Computed values

## Ga3AlAs3Sb in Cm, (010) surface, 8.2 Å film
rSCAN results
remark: doubtful: it includes the strain energy of another functional's geometry
surface formation energy: 0.66 J m⁻²

## orthorhombic Ti2N2O in #36, (0 1 0) surface, 12.1 Å film
MACE-MPA-0 (machine-learned potential) results
surface formation energy: 1.21 J m⁻²

## B2 cobalt aluminide, (1 1 0) surface, 8.1 Å film
EAM (force field) results
surface formation energy: 2.84 J m⁻²

## rhombohedral GaInAsBi in #160, (11-20) surface, 8.9 Å film
PBEsol results
remark: doubtful: it includes the strain energy of another functional's geometry
surface formation energy: 0.47 J m⁻²

## matlockite PbFCl in #129, (1 0 0) surface, 10.0 Å film
PBE results
surface formation energy: 0.31 J m⁻²

## orthorhombic SRO (SrRuO3) in #62, (0 0 1) surface, 5.6 Å film
PBE results
surface formation energy: 0.96 J m⁻²

## monoclinic Cd4S3Se in #8, (0 1 0) surface, 4.2 Å film
PBE results
surface formation energy: 0.24 J m⁻²

## monoclinic RuCoSi4 in #12, (1 1 0) surface, 10.7 Å film
MACE-MPA-0 (machine-learned potential) results
surface formation energy: 1.66 J m⁻²

## trigonal InAlPSb in #156, (11-20) surface, 8.5 Å film
PET-OMat-S (machine-learned potential) results
surface formation energy: 0.45 J m⁻²

## hexagonal HfWN2 in #187, (11-20) surface, 8.8 Å film
SevenNet-l3i5 (machine-learned potential) results
surface formation energy: 1.42 J m⁻²

## orthorhombic platinum silicide, (0 1 0) surface, 9.0 Å film
LDA results
surface formation energy: 1.79 J m⁻²

## orthorhombic BaAg2TiSe4 in #23, (0 1 0) surface, 7.5 Å film
PBEsol results
surface formation energy: 0.16 J m⁻²

## FeB-type titanium monoboride, (0 0 1) surface, 9.1 Å film
PET-OMat-S (machine-learned potential) results
surface formation energy: 2.95 J m⁻²

## orthorhombic MgCuSe2 in #31, (1 0 0) surface, 4.0 Å film
LDA results
remark: doubtful: it includes the strain energy of another functional's geometry
surface formation energy: 0.46 J m⁻²

## NbSiC2 in R3m, (11-20) surface, 6.4 Å film
PBE results
remark: doubtful: it includes the strain energy of another functional's geometry
surface formation energy: 1.71 J m⁻²

## rhombohedral sodium bismuth sulfide (NaBiS2) in #166, (11-20) surface, 4.0 Å film
PBEsol results
surface formation energy: 0.33 J m⁻²

## monoclinic VReSi4 in #12, (1 0 0) surface, 15.4 Å film
PBEsol results
remark: doubtful: it includes the strain energy of another functional's geometry
surface formation energy: 2.66 J m⁻²

## monoclinic W3Ge2Si4 in #12, (1 1 0) surface, 7.6 Å film
LDA results
surface formation energy: 2.52 J m⁻²

## rhombohedral GaAl4P5 in #160, (11-20) surface, 7.7 Å film
PET-OMAD-S (machine-learned potential) results
surface formation energy: 0.99 J m⁻²

## HfTiO4 in P21, (001) surface, 15.1 Å film
LDA results
remark: doubtful: it includes the strain energy of another functional's geometry
surface formation energy: 2.77 J m⁻²

## orthorhombic silica (SiO2) in #33, (1 0 0) surface, 10.2 Å film
r²SCAN results
remark: doubtful: it includes the strain energy of another functional's geometry
surface formation energy: 2.19 J m⁻²
measured: SiO2 (amorphous): mean surface energy 0.26 J/m² (siloxane (Si-O-Si) surface)

## orthorhombic Cd3SSe2 in #71, (0 0 1) surface, 17.7 Å film
LDA results
remark: doubtful: it includes the strain energy of another functional's geometry
surface formation energy: 0.64 J m⁻²

## FeB-type titanium monosilicide in #62, (1 0 0) surface, 16.3 Å film
LDA results
remark: doubtful: it includes the strain energy of another functional's geometry
surface formation energy: 2.63 J m⁻²

## rhombohedral Li2CuAlAs2 in #160, (11-20) surface, 8.3 Å film
PW91 results
remark: doubtful: it includes the strain energy of another functional's geometry
surface formation energy: 0.46 J m⁻²

## monoclinic Hf2V2CN3 in #12, (0 1 0) surface, 6.1 Å film
r²SCAN results
remark: doubtful: it includes the strain energy of another functional's geometry
surface formation energy: 2.79 J m⁻²

## hexagonal close-packed magnesium, (0001) surface, 20.6 Å film
PBE results
remark: doubtful: it includes the strain energy of another functional's geometry
surface formation energy: 0.56 J m⁻²
measured: Mg (P63/mmc): mean surface energy 0.79 J/m²

## copper (Cu), (1 1 1) surface, 8.3 Å film
PBE results
surface formation energy: 1.28 J m⁻²
measured: Cu (Fm-3m): mean surface energy 1.7 J/m² (approximate, solid-vapour)

## monoclinic BiSbTe4 in #12, (0 1 0) surface, 9.2 Å film
PBEsol results
surface formation energy: 0.26 J m⁻²

## orthorhombic Ti2CN in #59, (0 1 0) surface, 4.2 Å film
r²SCAN results
remark: doubtful: it includes the strain energy of another functional's geometry
surface formation energy: 1.72 J m⁻²

## rhombohedral TlPb in #166, (11-20) surface, 8.6 Å film
LDA results
surface formation energy: 0.53 J m⁻²

## cubic aluminum arsenide (AlAs) in #205, (0 0 1) surface, 13.9 Å film
r²SCAN results
surface formation energy: 0.65 J m⁻²

## ε-FeSi-type nickel monosilicide, (0 0 1) surface, 8.9 Å film
PBE results
remark: doubtful: it includes the strain energy of another functional's geometry
surface formation energy: 0.72 J m⁻²